DFT results

When intermetallic CoCuAl<sub>3</sub> (space group I4mm, #107) (+2% (001) biaxial strain) is calculated with PBEsol, the cell volume per atom is 13.0 Å3/atom.

When Fe2CoNi (space group Pmmm) is calculated with PBEsol, the cell volume per atom is 10.8 Å3/atom.